{"compound": "HgIBr", "space_group": "Cmc21", "method": "r2SCAN", "calculated density [g/cm3]": 5.75, "formation energy ΔEcp relative to the most competing phases [meV/atom]": 5, "cohesion energy [eV/atom]": 1.48}
{"compound": "Ge1 Ni1 Sc1 Si1", "space_group": "#63", "method": "r2SCAN", "calculated density [g/cm3]": 5.48, "formation energy ΔEcp relative to the most competing phases [meV/atom]": 98, "cohesion energy [eV/atom]": 4.94, "D(EF) [per eV per atom]": 0.38}
{"compound": "O2 Pt1 Rb2", "space_group": "#71", "method": "r2SCAN", "calculated density [g/cm3]": 7.27, "formation energy ΔEcp relative to the most competing phases [meV/atom]": 19, "cohesion energy [eV/atom]": 3.72}
{"compound": "Mn3 Ni2 O12 V3", "space_group": "#1", "method": "r2SCAN+rVV10", "calculated density [g/cm3]": 5.32, "formation energy ΔEcp relative to the most competing phases [meV/atom]": 19, "cohesion energy [eV/atom]": 5.65, "D(EF) [per eV per atom]": 0.13}
{"compound": "Fe2 Te4 Zn1", "space_group": "#121", "method": "r2SCAN", "calculated density [g/cm3]": 5.46, "formation energy ΔEcp relative to the most competing phases [meV/atom]": 100, "cohesion energy [eV/atom]": 2.98}
{"compound": "Br2 O1 S1", "space_group": "#14", "method": "r2SCAN+D4", "calculated density [g/cm3]": 3.22, "formation energy ΔEcp relative to the most competing phases [meV/atom]": 7}
{"compound": "GdWB2", "space_group": "Pmmn", "method": "r2SCAN", "calculated density [g/cm3]": 10.59, "cohesion energy [eV/atom]": 6.53, "D(EF) [per eV per atom]": 0.33}
{"compound": "F1 I1 Pd1", "space_group": "#29", "method": "rev-vdW-DF2", "calculated density [g/cm3]": 6.62}
{"compound": "FrCs2AgAt4", "space_group": "I-4m2", "method": "r2SCAN+rVV10", "calculated density [g/cm3]": 6.31, "formation energy ΔEcp relative to the most competing phases [meV/atom]": 13}
{"compound": "Ge2 K1 Rh2", "space_group": "#139", "method": "r2SCAN", "calculated density [g/cm3]": 6.36, "cohesion energy [eV/atom]": 4.40, "D(EF) [per eV per atom]": 0.35}
{"compound": "Rb2 S4 Se1", "space_group": "#12", "method": "r2SCAN+rVV10", "calculated density [g/cm3]": 3.29, "formation energy ΔEcp relative to the most competing phases [meV/atom]": 21, "cohesion energy [eV/atom]": 3.09}
{"compound": "NaHSe (sodium hydroselenide)", "space_group": "#40", "method": "r2SCAN+rVV10", "calculated density [g/cm3]": 2.33, "formation energy ΔEcp relative to the most competing phases [meV/atom]": 25, "cohesion energy [eV/atom]": 2.74}
{"compound": "B2 Ca1 Se4", "space_group": "#66", "method": "r2SCAN+rVV10", "calculated density [g/cm3]": 4.33, "formation energy ΔEcp relative to the most competing phases [meV/atom]": 32, "cohesion energy [eV/atom]": 4.44}
{"compound": "FeCN2 (iron cyanamide)", "space_group": "#194", "method": "r2SCAN+rVV10", "calculated density [g/cm3]": 3.96, "cohesion energy [eV/atom]": 5.55}
{"compound": "B1 Be2 Cu1", "space_group": "#225", "method": "r2SCANh", "calculated density [g/cm3]": 4.73, "formation energy ΔEcp relative to the most competing phases [meV/atom]": 453}
{"compound": "Be1 H3 Na1", "space_group": "#62", "method": "r2SCAN", "calculated density [g/cm3]": 1.14, "cohesion energy [eV/atom]": 2.63}
{"compound": "Cr3 Ir4 O14", "space_group": "#136", "method": "r2SCAN+U", "calculated density [g/cm3]": 8.84, "D(EF) [per eV per atom]": 0.34}
{"compound": "Cr1 O4 W1", "space_group": "#13", "method": "r2SCAN", "calculated density [g/cm3]": 7.83, "cohesion energy [eV/atom]": 6.07, "D(EF) [per eV per atom]": 0.25}
{"compound": "As1 Ba1 Be2 Si1", "space_group": "#107", "method": "PBE", "calculated density [g/cm3]": 4.39, "cohesion energy [eV/atom]": 3.67, "D(EF) [per eV per atom]": 0.23}
{"compound": "Lu1 Mg2 Rh1", "space_group": "#63", "method": "r2SCAN", "calculated density [g/cm3]": 6.58, "formation energy ΔEcp relative to the most competing phases [meV/atom]": 45, "cohesion energy [eV/atom]": 3.76, "D(EF) [per eV per atom]": 0.53}
{"compound": "Cl6 Ti1 V2", "space_group": "#34", "method": "r2SCAN+U+rVV10", "calculated density [g/cm3]": 3.09, "formation energy ΔEcp relative to the most competing phases [meV/atom]": 64}
{"compound": "Be1 Ni1 Si2 Yb1", "space_group": "#119", "method": "r2SCAN", "calculated density [g/cm3]": 6.88, "cohesion energy [eV/atom]": 4.58, "D(EF) [per eV per atom]": 0.798}
{"compound": "Ce1 Lu1 O5 Yb3", "space_group": "#160", "method": "r2SCAN+U", "calculated density [g/cm3]": 10.89, "formation energy ΔEcp relative to the most competing phases [meV/atom]": 65, "D(EF) [per eV per atom]": 0.42}
{"compound": "ZnSnN2 (zinc tin nitride)", "space_group": "#26", "method": "r2SCAN", "calculated density [g/cm3]": 6.54, "formation energy ΔEcp relative to the most competing phases [meV/atom]": -68}